Calculated properties

compound	space group	system	theory	remark	result
Hf4Zr2GaBi2	Amm2	-	HSE06 hybrid DFT	-	near-Fermi-level density of states (DOS, window half-width ≈ 0.2 eV) 0.249 states/eV per atom
Al2CrTa3C2	P3m1, #156	biaxially strained by +3% in the (0001) plane	SOGGA	-	near-Fermi-level density of states (DOS, window half-width ≈ 0.2 eV) 0.445 states/eV per atom; strain energy 25.62 meV atom⁻¹; average in-plane normal stress (+ tensile, − compressive) 9.407 GPa
Ir3Ca2As4	P4mm, #99	+1.5% [001] uniaxial strain, lateral dimensions fixed	GGA-PBEsol	doubtful	near-Fermi-level density of states (DOS, window half-width ≈ 0.2 eV) 0.411 states/eV per atom
Al6Cu3Pt	P3m1, #156	-	DFT-LDA	-	near-Fermi-level density of states (DOS, window half-width ≈ 0.2 eV) 0.291 states/eV per atom